Nb6PtW (I4/mmm), neutral antisite Pt on the W sublattice, 32-atom supercell, elemental reference states by DFT (r2SCAN) → defect formation enthalpy ΔHf -1.26 eV
As3SSc4 (Cmmm), vanadium dopant on a Sc site (next to 4 As and 2 S), substituted fraction x = 1/16 by DFT (r2SCAN) → length of lattice vector a 7.647 Å, b lattice parameter 10.80 Å, lattice parameter c 3.821 Å, average bond length at the dopant site (6 nearest neighbors) 2.670 Å, change in cell volume per atom -0.551 %
RhRu2Ta (P4/mmm) by BEEF-vdW → density of states within about 0.4 eV of the Fermi energy 0.965 states/eV per atom
Si (P21/m), neutral monovacancy (site 3 of 9), 36-atom supercell, elemental reference states by r2SCAN+rVV10 (remark: doubtful: the cell, or its vacuum, may be too small for this result) → defect formation enthalpy ΔHf 3.15 eV
BaCrF6In (P3m1), neutral Cr vacancy, simulation box of 54 atoms by DFT (r2SCAN) → net spin magnetic moment per cell 18 μ_B, largest atomic spin magnetic moment 2.589 μ_B
AlNi2Ti (P63/mmc), neutral antisite Ni on the Ti sublattice, simulation box of 32 atoms by AM05 → density of states within about 0.4 eV of the Fermi energy 0.711 states/eV per atom
In3Ga2PSb4 (Imm2), (010) surface, 8.8 Å film by DFT (LDA) → electron affinity (EA) 4.45 eV
Cr4Mo3V2 (P-3m1), (10-10)-oriented surface, 3.6 Å thin film by HSEsol → density of states within about 0.2 eV of the Fermi energy 0.765 states/eV per atom